DFT results

Task: estimate the DFT-r2SCAN result for a Ga atom (bonded to 5 O at 1.86 to 2.17 Å) in a-InGaZnO₄ (defect-free, quenched sample 8) (remark: such values missed their lab check; a learned potential made the glass).
Answer: ⁷¹Ga quadrupole coupling constant (C_Q) -21.9 MHz and quadrupole asymmetry parameter η 0.30

Q: What does HSE06 on r2SCAN geometries give for a Ga atom (bonded to 6 O; 3.67 Å from the defect) at interstitial H (charge -1; as H on metal; nearest metals Ga at 1.6 Å, Ga at 2.5 Å, Ga at 2.6 Å, Ga at 2.8 Å and Ga at 3.7 Å) in a-Ga₂O₃ (remark: such values missed their lab check; a learned potential made the glass; usually not the lowest form at this charge; includes a lasting rearrangement of the glass)?
A: The ⁷¹Ga quadrupole coupling constant (C_Q) is -22.8 MHz.